formula  symmetry  system  functional  result  measured
delta-Sb2Te  -  P atom occupying a Sb lattice site (PSb) (site 2 of 3), 1 in every 24 substituted  N12  electronic density of states near the Fermi level (within about 0.4 eV) 0.160 states/eV per atom  -
V3MgO4F4  Pm  neutral O vacancy (Vac_O) (site 1 of 4), periodic cell with 24 atoms  MS-B86bl  net spin magnetisation per cell 12 μB; maximum local spin moment 2.165 μB  -
(110) MoMg3N4 surface  C2/m  11.2 Å slab  r2SCAN+D3(BJ)  ionization energy 4.5 eV  -
CdO  Pm-3n  (111) surface, 7.2 Å film  BLYP  computed direct band gap 1.169 eV  bulk CdO (Fm-3m): smallest direct gap 2.35 eV (295 K)